{"compound": "C₂₉H₂₈O₄", "space_group": "I4̄", "method": "r2SCAN+rVV10", "mean Bader charge (C) [e]": 0.11, "mean Bader charge (H) [e]": 0.05, "mean Bader charge (O) [e]": -1.17}
{"compound": "Cr₂PdAu₆", "space_group": "C2/m", "method": "DFT (r2SCAN)", "elastic constant (C46) [GPa]": -2.0}
{"compound": "Cd₂SnBr₆", "space_group": "C2/m", "method": "r2SCAN+rVV10 shifted to the HSE06 gap", "refractive index at long wavelengths": 2.12, "electronic permittivity": 4.50, "refractive index at 589 nm": 2.22, "birefringence at long wavelengths": 0.075, "birefringence at 589 nm": 0.083, "Abbe number": 16}
{"compound": "Rb₂ReBr₄F₂", "space_group": "C2/m", "method": "r2SCAN+rVV10", "volume [Å³ per atom]": 27.9}
{"compound": "PbMnVCl₆", "space_group": "P3̄1c", "method": "r2SCAN+U+rVV10", "electron mass (in the ab plane) [m_e]": 1.4, "electron mass (along c) [m_e]": 0.93}
{"compound": "HfZn5", "space_group": "Cmmm", "method": "DFT (r2SCAN)", "resistivity times mean free path along worst axis [×10⁻¹⁶ Ω m²]": 13.6}
{"compound": "BaHfIr", "space_group": "P4/nmm", "method": "DFT (r2SCAN)", "reflectance (450 nm) [%]": 40, "reflectance (550 nm) [%]": 48, "reflectance (633 nm) [%]": 54, "reflectance (650 nm) [%]": 53}
{"compound": "La₅Rh₂Pd₂", "space_group": "Cmce", "method": "DFT (r2SCAN)", "resistivity times mean free path along worst axis [×10⁻¹⁶ Ω m²]": 50.5}